Computed values

Task: estimate the rev-vdW-DF2 result for a neutral W-on-Te antisite defect (next to 3 W) in ordered Mo$_{0.5}$W$_{0.5}$Te$_2$ in P$\bar{6}$m2 (supercell size: 24 atoms) (remark: doubtful).
Answer: net spin moment of the cell 0.176 μB and largest spin moment on one atom 0.042 μB